DFT results

| formula | space group | system | method | volume [Å³/atom] |
|---|---|---|---|---|
| Pb₂SnSSe₂ | No. 164 | -2% biaxial strain in the (10-10) plane | PET-MAD-S 1.6 (machine-learned potential) | 27.4 |